DFT results

Task: estimate the r²SCAN result for a nanosheet of niobium(IV) selenide (remark: doubtful).
Answer: density of electronic states g(E) within roughly 0.4 eV on either side of the Fermi level 0.689 states/eV per atom